Ba₂CuIO₆ in No. 139 | r²SCAN | Re ε_r at 633 nm wavelength: 2.9 | imaginary dielectric function ε_2(633 nm): 4.6
AgInGa in No. 47 | r²SCAN | Re ε_r at 633 nm wavelength: -17 | imaginary dielectric function ε_2(633 nm): 29
Ba₂AuZn₇ in No. 115 | r²SCAN | Re ε_r at 633 nm wavelength: -13 | imaginary dielectric function ε_2(633 nm): 17
Ta₇In in No. 65 | r²SCAN | Re ε_r at 633 nm wavelength: -2.3 | imaginary dielectric function ε_2(633 nm): 23